Computed values

formula, method, remark, highest zone-center phonon frequency [cm-1]
β-krypton difluoride, r2SCAN+D3(BJ), without LO-TO splitting, 524